V2RhPtH (P4/mmm, #123) by r2SCAN => Im ε_inter at ħω = 3 eV 21, Im ε_inter at ħω = 5 eV 7.4